When HfTaSi4 (F222, no. 22) (applied [100]–[010] shear of +2.4%) is calculated with PBE, the mean nearest-neighbor separation is 2.592 Å, the smallest first-neighbour distance of silicon is 2.565 Å and the distance from silicon to the furthest atom in its first coordination sphere is 3.331 Å.

We ran r2SCAN on Ba2PdO3 (Immm, no. 71) (+1.5% biaxial strain parallel to (001)) and found that its distance from palladium to the furthest atom in its first coordination sphere is 2.083 Å and its lattice strain perpendicular to the (001) planes is -0.866 %.

When W2SiGeO8 (Pm, no. 6) is calculated with SevenNet-l3i5+D3(BJ) (machine-learned potential) (remark: doubtful: it relaxed to a cell whose proportions differ from the given one's by over 8%; without LO-TO splitting), the highest Γ-point phonon frequency is 943 cm⁻¹.

We ran PBE on alpha-Ti3AlC2 and found that its formation energy is -0.83 eV atom⁻¹.

When SiGe3C4 (P-43m, no. 215) (ε = +2% along [001], all other strain components zero) is calculated with PBEsol, the electron effective mass is 0.39 m0.

We ran PBEsol on ZnSiN2 (P3m1, no. 156) and found that its cell volume per atom is 10.5 Å^3/atom.

We ran SevenNet-l3i5 (machine-learned potential) on CsCl-type PdMg and found that its G_VRH is 12.24 GPa, its VRH Young's modulus is 35.25 GPa, its elastic stiffness c11 is 98.56 GPa, its elastic stiffness c12 is 96.83 GPa, its elastic stiffness c44 is 36.75 GPa and its ν_VRH is 0.440.

When HgTe (F-43m) (+1.6% uniaxial strain along [110]) is calculated with PBE, the ρ is 7.353 g/cc, the mean nearest-neighbor separation is 2.884 Å, the smallest first-neighbour distance of tellurium is 2.884 Å, the distance from tellurium to the furthest atom in its first coordination sphere is 2.892 Å and the mean transverse normal strain is -0.523 %. Measurements on unstrained HgTe (zincblende, F-43m) find a density of 8.12 g/cm³ (300 K).

When wurtzite SiGe (P63mc) is calculated with PBE0, the calculated E_gap is 1.74 eV. As measured, Si0.5Ge0.5 (alloy, amorphous) has an optical gap of 1.45 eV (film, hydrogenated a-Si,Ge:H, about 50 at.% Ge, glow discharge, Tauc plot).

We ran LDA on NiAs-type AlP (+1% biaxial strain parallel to (0001)) (remark: without LO-TO splitting) and found that its highest Γ-point phonon frequency is 445 cm⁻¹.

We ran r2SCAN on Ge3Si (P-6m2, no. 187) (+1.5% uniaxial strain parallel to [0001]) and found that its mean transverse normal strain is -0.183 %.

We ran MS2 on a two-dimensional structure of HfS2 (isotropic in-plane strain of +0.75%) and found that its harmonic mean of the directional hole effective masses is 0.272 m0, its strain energy Es is 1.026 meV/atom and its mean in-plane 2D stress (positive = tensile) is 0.744 N/m.

We ran PBEsol on WGe2SiO8 (P3, no. 143) and found that its ρ is 3.321 g/cc, its mean nearest-neighbor separation is 1.714 Å, its a is 5.237 Å, its unit-cell edge length c is 10.22 Å and its average of the 4 shortest interatomic distances from the W site is 1.791 Å.

We ran PBE on V3Hf2Ta3C8 (Pm, no. 6) and found that its cell volume per atom is 10.8 Å^3/atom.

When forsterite (Mg2SiO4) (Pnma, no. 62) (at 5 GPa) is calculated with HSE06@PBE, the calculated E_gap is 6.98 eV. In experiments on Mg2SiO4 (forsterite, olivine, Pnma) at ambient pressure, the band gap is 8.8 eV (approximate).

We ran PBEsol on PbGeSSe (R3m, no. 160) and found that its ρ is 6.864 g/cc, its mean nearest-neighbor separation is 2.780 Å, its a is 4.032 Å, its unit-cell edge length c is 20.15 Å and its average of the 6 shortest interatomic distances from the Ge site is 2.770 Å.

When In3PAsSb (P3m1, no. 156) is calculated with PET-OMat-S (machine-learned potential), the G_VRH is 21.08 GPa, the VRH Young's modulus is 54.60 GPa, the elastic stiffness c11 is 75.92 GPa, the elastic stiffness c12 is 29.00 GPa, the elastic stiffness c13 is 26.64 GPa and the elastic stiffness c33 is 83.90 GPa.

When GeSiO4 (C2221, no. 20) is calculated with rigid-ion Morse (force field), the cell volume per atom is 18.5 Å^3/atom.

When Mo2As2O (R-3m, no. 166) (-1.5% uniaxial strain parallel to [0001]) is calculated with LAK, the near-Fermi-level density of states (DOS, window half-width ≈ 0.2 eV) is 0.685 states/eV per atom, the strain energy Es is 3.309 meV/atom and the tension-positive uniaxial stress is -3.397 GPa.

We ran PBE on WMoO6 (P21/m, no. 11) (ordered P21/m structure with 0% unlike-atom pairs) (remark: doubtful: it includes the strain energy of another functional's geometry) and found that its formation energy is -2.01 eV atom⁻¹.

When YScIn2N4 (Pmm2, no. 25) (-0.8% uniaxial strain parallel to [100]) is calculated with optB88-vdW, the calculated E_gap is 1.18 eV.

When SnGeSeTe (Pmc21, no. 26) is calculated with LDA, the cell volume per atom is 26.1 Å^3/atom.

When InBNAs (R3m) is calculated with r2SCAN, the near-Fermi-level density of states (DOS, window half-width ≈ 0.2 eV) is 0.022 states/eV per atom.

We ran PET-OMAD-S (machine-learned potential) on TiNb2N3 (P-3m1, no. 164) and found that its compression modulus is 288 GPa.